Simulation summary

According to r2SCAN meta-GGA, tetragonal LaFeGeN [P4/nmm] has an interband ε2 (0.5 eV) of 13, an interband ε2 (0.75 eV) of 9.1, an interband ε2 (1 eV) of 7.6, an interband ε2 (1.25 eV) of 7.5, an interband ε2 (1.5 eV) of 7.9 and an interband ε2 (2 eV) of 11.
According to r2SCAN meta-GGA, monoclinic BaAg2Al3 [C2/m] has an interband ε2 (0.5 eV) of 62, an interband ε2 (0.75 eV) of 51, an interband ε2 (1 eV) of 47, an interband ε2 (1.25 eV) of 35, an interband ε2 (1.5 eV) of 31 and an interband ε2 (2 eV) of 17.
According to r2SCAN meta-GGA, tetragonal Ba2Au3Sn4Bi [P-4m2] has an interband ε2 (0.5 eV) of 70, an interband ε2 (0.75 eV) of 43, an interband ε2 (1 eV) of 30, an interband ε2 (1.25 eV) of 24, an interband ε2 (1.5 eV) of 26 and an interband ε2 (2 eV) of 20.
At the r2SCAN meta-GGA level, monoclinic Ag3Ga2Al2 [C2/m] shows an interband ε2 (3 eV) of 14 and an interband ε2 (5 eV) of 3.5.